[r2SCAN+rVV10] La₃TlO (space group Pm3̄m): formation energy = -1.57 eV/atom
[r2SCAN+rVV10] beta-V2O5 (space group P21/m): formation energy = -2.49 eV/atom [measured: V2O5 (Pmmn): formation enthalpy -370.6 kcal/mol (298.15 K)]
[r2SCAN+rVV10] Ba2AgO2Cl (space group R-3m): formation energy = -2.28 eV/atom
[r2SCAN] CeMg₂Ga₂ (space group P4/mmm): formation energy = -0.44 eV/atom
[r2SCAN+rVV10] La₂AsSe (space group P4/mmm): formation energy = -2.10 eV/atom
[r2SCAN] Ga₃₂As₃₁N (space group P4̄3m), NM calculation: formation energy = -0.43 eV/atom
[r2SCAN+rVV10] SrAlGeH (space group P3m1): formation energy = -0.63 eV/atom
[r2SCAN] Mg₂₆FeO₂₇ (space group Fm3̄m): formation energy = -2.93 eV/atom
[r2SCAN+rVV10] La3PbO (space group Pm-3m): formation energy = -1.66 eV/atom
[r2SCAN+rVV10] BaAlSiH (space group P3m1): formation energy = -0.56 eV/atom